DFT results

Within PBEsol, the (100) surface of YSc2InN4 (space group I-4m2) (11.6 Å film) is found to have an electron affinity of 2.78 eV.
Within PBE0@PBE, the (1 1 0) facet of zincblende gallium nitride (space group F-43m, #216) (slab thickness = 9.5 Å) is found to have an electron affinity of 3.35 eV. Experimentally, GaN (P63mc) has an electron affinity of 4.1 eV.
The (001) surface of ZrOS (space group P213) (5.7 Å film) was studied in PBE, where its electron affinity equals 3.21 eV.
The (0 1 0) facet of AlTaO₄ (aluminum tantalate) (space group Pbcn, #60) (slab thickness = 16.9 Å) was studied in PBEsol, where its electron affinity equals 3.79 eV.
The (11-20) facet of Pb₂SeTe (space group R-3m, #166) (slab thickness = 9.0 Å) was studied in PBEsol, where its electron affinity equals 3.86 eV.
Within PBE, the (0 1 0) facet of Si₂COS (space group Cc, #9) (slab thickness = 9.3 Å) is found to have an electron affinity of 3.92 eV.
Within PBE+D3(BJ), a freestanding sheet of Sb₄S₃Se₃ (space group Pm, #6) (2L) is found to have an electron affinity of 4.13 eV.
The (1 1 0) facet of CsTlClI (space group P4mm, #99) (slab thickness = 13.7 Å) was studied in HSE06@PBE, where its electron affinity equals 1.74 eV.
Within PBEsol, the (1 1 0) facet of cubic zinc telluride (slab thickness = 10.9 Å) is found to have an electron affinity of 3.62 eV. As measured, ZnTe (F-43m) has an electron affinity of 3.5 eV (approximate value).
The (11-20) facet of CaCd₂P₂ (space group P-3m1, #164) (slab thickness = 8.5 Å) was studied in PBE+D3, where its electron affinity equals 3.32 eV.
Within PBEsol, a (110) film of NaLaO2 (about 8 Å thick, with Lu for the outermost La) is found to have an electron affinity of 2.28 eV.
Within PBE+D3(BJ), a freestanding sheet of WSSe (space group R3m, #160) (3L) (remark: doubtful) is found to have an electron affinity of 5.13 eV.